Calculated properties

Calculations on Zn incorporated on the Al sublattice (ZnAl) (12-fold site) in Ir₅Al₆ [C2/m] (site fraction 1/18) with r2SCAN yield a lattice constant a of 7.214 Å, a lattice constant b of 12.71 Å, a lattice constant c of 4.228 Å, a mean distance from the doped site to its 12 nearest neighbours of 2.782 Å and a change in volume per atom of 0.072 %.
With r2SCAN+D3(BJ), we obtain for O incorporated on the S sublattice (OS) in TaS₂ [R3̄m] (5.56% O doping) (remark: doubtful: the cells may differ in a second way, such as a distortion that only some of them made, so their differences needn't come from the stated change) a lattice constant a of 3.344 Å, a lattice constant c of 18.26 Å and a change in volume per atom of -0.465 %.
Calculations on As incorporated on the N sublattice (AsN) (6-fold site) in YZn₃N₃ [P6₃/mmc] (site fraction 1/18) with HSE06 yield a lattice constant a of 3.438 Å, a lattice constant c of 17.45 Å, a mean distance from the doped site to its 6 nearest neighbours of 2.563 Å and a change in volume per atom of 3.244 %.
With PBEsol, we obtain for Er incorporated on the Hf sublattice (ErHf) (site 1 of 2) in Hf₂GeSiO₈ [Cmm2] (site fraction 1/8) a lattice constant a of 6.447 Å, a lattice constant b of 6.470 Å, a lattice constant c of 6.076 Å, a mean distance from the doped site to its 6 nearest neighbours of 2.135 Å and a change in volume per atom of 0.667 %.